DFT results

the (001) orthorhombic perovskite O<sub>3</sub>SnSr surface (space group No. 62) (film 5.7 angstroms in thickness) was studied in HSE06 hybrid DFT, where its average nearest-neighbor distance equals 2.072 Å, its film thickness measured between the outermost atomic centers equals 4.801 Å and its shortest nearest-neighbor distance equals 1.934 Å. The (001) surface plane of monoclinic indium gallium aluminum selenide (In<sub>2</sub>GaAlSe<sub>6</sub>) (space group No. 15) (film 10.5 angstroms in thickness) was studied in HSE06 hybrid DFT, where its average nearest-neighbor distance equals 2.449 Å, its film thickness measured between the outermost atomic centers equals 11.12 Å and its shortest nearest-neighbor distance equals 2.287 Å. The (100) surface plane of tetragonal gadolinium scandium germanide (GdScGe) (space group No. 139) (film 8.4 angstroms in thickness) was studied in DFT (PBEsol), where its average nearest-neighbor distance equals 2.860 Å, its film thickness measured between the outermost atomic centers equals 6.865 Å and its shortest nearest-neighbor distance equals 2.721 Å. Within HSE06 hybrid DFT, the (100) surface plane of monoclinic cesium gallium selenide (CsGaSe<sub>2</sub>) (space group No. 15) (film 10.5 angstroms in thickness) is found to have an average nearest-neighbor distance of 2.694 Å, a film thickness measured between the outermost atomic centers of 9.606 Å and a shortest nearest-neighbor distance of 2.394 Å. The (100) surface plane of orthorhombic Ca<sub>2</sub>Ir<sub>2</sub>Ni intermetallic (space group No. 71) (film 6.5 angstroms in thickness) was studied in r2SCAN meta-GGA, where its average nearest-neighbor distance equals 2.634 Å, its film thickness measured between the outermost atomic centers equals 4.661 Å and its shortest nearest-neighbor distance equals 2.367 Å. The (10-10) surface of La3CoGa3Sn2 (space group P-62m) (12.8 Å film) was studied in r2SCAN meta-GGA, where its average nearest-neighbor distance equals 2.691 Å, its film thickness measured between the outermost atomic centers equals 11.09 Å and its shortest nearest-neighbor distance equals 2.512 Å. Within r2SCAN meta-GGA, the (100) surface plane of orthorhombic hafnium nickel germanide (HfNiGe<sub>2</sub>) (space group No. 31) (film 3.9 angstroms in thickness) is found to have an average nearest-neighbor distance of 2.400 Å, a film thickness measured between the outermost atomic centers of 2.761 Å and a shortest nearest-neighbor distance of 2.334 Å. A 2D slab of hexagonal AsCo<sub>2</sub>Te<sub>2</sub> (space group No. 194) (thickness 1 layer) was studied in r2SCAN+D3(BJ), where its average nearest-neighbor distance equals 2.451 Å, its vertical height h between the lowest and highest atoms equals 5.314 Å and its a-axis lattice constant equals 3.589 Å. the (100) tetragonal Co<sub>2</sub>LaPSi surface (space group No. 107) (film 5.9 angstroms in thickness) was studied in DFT (PBEsol), where its average nearest-neighbor distance equals 2.332 Å, its film thickness measured between the outermost atomic centers equals 4.323 Å and its shortest nearest-neighbor distance equals 2.096 Å. Within HSE06 hybrid DFT, the (100) surface of CaAg2SnS4 (space group I-42m) (15.3 Å film) is found to have an average nearest-neighbor distance of 2.454 Å, a film thickness measured between the outermost atomic centers of 15.04 Å and a shortest nearest-neighbor distance of 2.370 Å. A thin film exposing the (110) face of palladium indium antimonide (Pd<sub>3</sub>In<sub>2</sub>Sb) (about 12 Å thick, orientation given in the ordered crystal's axes, with gallium in place of the outermost indium) was studied in DFT (PBEsol), where its average nearest-neighbor distance equals 2.599 Å, its vertical height h between the lowest and highest atoms equals 10.22 Å and its distance from a substituted site to the nearest host atom in the film equals 2.477 Å. Within r2SCAN meta-GGA, the (10-10) surface plane of hexagonal YIrBi intermetallic (space group No. 189) (film 6.6 angstroms in thickness) is found to have an average nearest-neighbor distance of 2.795 Å, a film thickness measured between the outermost atomic centers of 4.967 Å and a shortest nearest-neighbor distance of 2.693 Å.